When Al on B's site next to Be on B's site in h-BN (P63/mmc) (at the measured lattice, charge 0, spin 1/2, about C1 symmetry, nucleus: B with 3 N at 1.41 to 1.44 Å, 1.41 Å from the atom with the most spin) is calculated with HSE06, the quadrupole coupling eQVzz/h of ¹¹B is 3.84 MHz, the field-gradient asymmetry η is 0.07, the net spin on the atom (in its Voronoi cell) is -0.001 electrons, the net s spin on the atom (in its PAW sphere) is -0.005 electrons and the net p spin on the atom (in its PAW sphere) is -0.013 electrons.